Task: estimate the rev-vdW-DF2//r²SCAN+rVV10 result for the reaction Ru(chd)(CO)3 → Ru(chd)(CO)2* + CO (Ru(chd)(CO)3 = tricarbonyl(1,3-cyclohexadiene)ruthenium) at a full inhibitor layer of acetic acid (bound by AcOH + OH* → C2H3O2* + H2O; 3.4 per nm²) on a-SiO2 with a surface OH coverage of 4.1 per nm² (1.45 nm² surface unit cell) (remark: not checked against measurements; one patch of a glass that a learned potential made; the slab has a lower form).
Answer: apparent barrier (transition state vs. separated reactants) 1.06 eV, energy barrier with respect to the adsorbed state 1.69 eV, transition-state energy difference between the inhibited and uninhibited surfaces (inhibited − uninhibited, each at its best site) 0.06 eV, E(adsorbed products) − E(separated reactants) 0.89 eV and reaction energy between isolated reactants and isolated products 1.14 eV

Task: estimate the rev-vdW-DF2//r²SCAN+rVV10 result for the reaction N-H* + Hf(MeCp)2Me(OMe) → N-Hf(MeCp)2(OMe)* + CH4 (Hf(MeCp)2Me(OMe) = methoxo(methyl)bis(methylcyclopentadienyl)hafnium) at a full inhibitor layer of acetic acid (bound by AcOH + NH2* → C2H3O2* + NH3; 4.3 per nm²) on a-Si3N4 with 4.3 NH2/nm² and 4.3 NH/nm² (1.16 nm² surface unit cell) (remark: not checked against measurements; a spectator ligand has slipped on or left its metal; its edge-sharing tetrahedra may be unusually reactive; one patch of a glass that a learned potential made; the slab has a lower form).
Answer: apparent barrier (transition state vs. separated reactants) 1.97 eV, energy barrier with respect to the adsorbed state 2.71 eV, transition-state energy difference between the inhibited and uninhibited surfaces (inhibited − uninhibited, each at its best site) 1.79 eV, E(adsorbed products) − E(separated reactants) 0.83 eV and reaction energy between isolated reactants and isolated products -0.14 eV

Q: What does r²SCAN on r²SCAN+rVV10 geometries give for the reaction Hf-O + CH3OH → Hf-OCH3 + H-O of one molecule with one Hf-O bond in amorphous HfO2 (at one 2.4 Å bond picked for a low transition state, with the attacked Hf bonded to 6 O, and the leaving O to 4 Hf at angles of 88°, 122° and 132° to the bond) (remark: barely checked against measurements; a learned potential made the glass; other bonds change too; probably about 0.2 eV too low, to judge by coupled cluster on molecules; the search is unsure in glasses with a metal; the attacked bond doesn't fully break)?
A: The TS energy (relative to the isolated molecule and bare glass) is 1.27 eV and the activation energy Ea from the lowest-energy pre-reaction state at the bond is 0.89 eV.

Q: What does r²SCAN on r²SCAN+rVV10 geometries give for the reaction Hf-O + HF → Hf-F + H-O of one molecule with one Hf-O bond in Hf2Si2O5N2 in non-crystalline form (minimum from a search over such bonds) (remark: barely checked against measurements; a learned potential made the glass; probably about 0.2 eV too low, to judge by coupled cluster on molecules; the search is unsure in glasses with a metal; the molecule may have easier ways to react; the attacked bond doesn't fully break)?
A: The TS energy (relative to the isolated molecule and bare glass) is -0.60 eV.

Q: What does rev-vdW-DF2//r²SCAN+rVV10 give for the reaction Hf(NMe2)4 → Hf(NMe2)3* + NMe2* (Hf(NMe2)4 = tetrakis(dimethylamido)hafnium) at a full inhibitor layer of butanoic acid (bound by nPrCOOH → C4H7O2* + ½ H2; 6.3 per nm²), less one molecule per cell, on Ru(0001) (clean surface) (1.57 nm² surface unit cell) (remark: not checked against measurements; from a constrained structure, not a true saddle)?
A: The apparent barrier (transition state vs. separated reactants) is 4.58 eV, the energy barrier with respect to the adsorbed state is 5.08 eV and the transition-state energy difference between the inhibited and uninhibited surfaces (inhibited − uninhibited, each at its best site) is 7.14 eV.

Q: What does r²SCAN+rVV10 give for the reaction Ru(tmm)(CO)3 → C7H5O3Ru* + H* (by C-H scission; Ru(tmm)(CO)3 = tricarbonyl(trimethylenemethane)ruthenium) at a full inhibitor layer of acetylacetone (enol) (bound by Hacac → C5H7O2* + ½ H2; 2.7 per nm²) on W(110) (clean surface) (1.48 nm² surface unit cell) (remark: not checked against measurements; the top may be a constrained point on the way into the layer)?
A: The apparent barrier (transition state vs. separated reactants) is 2.21 eV and the transition-state energy difference between the inhibited and uninhibited surfaces (inhibited − uninhibited, each at its best site) is 7.99 eV.

Task: estimate the r²SCAN+rVV10 result for the reaction MoO2Cl2 → MoO2Cl2* (between the inhibitors) at a full inhibitor layer of butyltrihydroxysilane (bound by Si(nBu)(OH)3 → SiC4H11O3* + ½ H2; 5.6 per nm²), less one molecule per cell, on pristine TiN(100) (1.78 nm² surface unit cell) (remark: not checked against measurements; the top may be a constrained point on the way into the layer).
Answer: apparent barrier (transition state vs. separated reactants) -0.58 eV and energy barrier with respect to the adsorbed state 0.60 eV

Q: What does HSE06-D3(BJ)//r²SCAN+rVV10 give for the reaction O-H* + MoO2Br2 → O-MoO2Br* + HBr on a-Al2O3 with a surface OH coverage of 7.2 per nm² (1.11 nm² surface unit cell) (remark: r2SCAN+rVV10 missed its lab check on barriers; one patch of a glass that a learned potential made; other bonds change too; the slab has a lower form)?
A: The apparent barrier (transition state vs. separated reactants) is -1.16 eV.

Q: What does r²SCAN+rVV10 give for the reaction O-H* + GaMe3 → O-GaMe2* + CH4 (first ligand exchange) on hydroxylated ZnO (wurtzite) (0001), 5.6 bridging OH/nm^2 (surface cell area 1.08 nm²) (remark: this method missed its lab check on barriers; the polar slab has an unscreened field)?
A: The apparent activation energy (TS relative to the separated reactants) is -0.32 eV and the activation energy of the reverse reaction starting from the adsorbed products is 1.93 eV.

Task: estimate the optB88-vdW//r²SCAN+rVV10 result for the reaction Mo(CO)6 → Mo(CO)5* + CO* at a full inhibitor layer of methanethiol (bound by MeSH → CH3S* + ½ H2; 7.8 per nm²) on Mo(110) (clean surface) (1.54 nm² surface unit cell) (remark: not checked against measurements; from a constrained structure, not a true saddle).
Answer: apparent barrier (transition state vs. separated reactants) 0.64 eV, energy barrier with respect to the adsorbed state 1.18 eV and transition-state energy difference between the inhibited and uninhibited surfaces (inhibited − uninhibited, each at its best site) 4.95 eV

Q: What does optB88-vdW//r²SCAN+rVV10 give for the reaction O-H* + Ru(tmm)(CO)3 → O-Ru(CO)3(tmm·H)* (Ru(tmm)(CO)3 = tricarbonyl(trimethylenemethane)ruthenium) at a full inhibitor layer of acetic acid (bound by AcOH + OH* → C2H3O2* + H2O; 4.1 per nm²), less one molecule per cell, on amorphous MoO3 with 4.1 × 10¹⁴ OH/cm² (model of Mo native oxide) (1.46 nm² surface unit cell) (remark: not checked against measurements; a structure isn't fully relaxed; from a constrained structure, not a true saddle; one patch of a glass that a learned potential made; the reference layer relaxed to a lower form)?
A: The apparent barrier (transition state vs. separated reactants) is 0.34 eV, the energy barrier with respect to the adsorbed state is 1.05 eV and the transition-state energy difference between the inhibited and uninhibited surfaces (inhibited − uninhibited, each at its best site) is 0.34 eV.

Task: estimate the rev-vdW-DF2//r²SCAN+rVV10 result for the reaction MoCl5 → MoCl4* + Cl* at a full inhibitor layer of ethanol (bound by EtOH → C2H5O* + ½ H2; 4.2 per nm²), less one molecule per cell, on bare Pt(111) (1.67 nm² cell) (remark: not checked against measurements; from a constrained structure, not a true saddle; the inhibitors move aside, over an unknown barrier).
Answer: apparent barrier (transition state vs. separated reactants) -0.77 eV, energy barrier with respect to the adsorbed state 0.46 eV and transition-state energy difference between the inhibited and uninhibited surfaces (inhibited − uninhibited, each at its best site) 1.59 eV

Q: What does r²SCAN on r²SCAN+rVV10 geometries give for the reaction Si-H + H2O → Si-OH + H2 of one molecule with one Si-H bond in hydrogenated amorphous silicon carbide (SiC:H) with 42% H (modelled as Si40C44H60) (at one 1.48 Å bond picked as typical, with the attacked Si bonded to H at 1.48, C at 1.85, C at 1.87 and C at 1.89 Å, and the leaving H to 1 Si) (remark: barely checked against measurements; the glass is a bond-switching model; probably about 0.2 eV too low, to judge by coupled cluster on molecules)?
A: The TS energy (relative to the isolated molecule and bare glass) is 2.10 eV and the activation energy Ea from the lowest-energy pre-reaction state at the bond is 2.25 eV.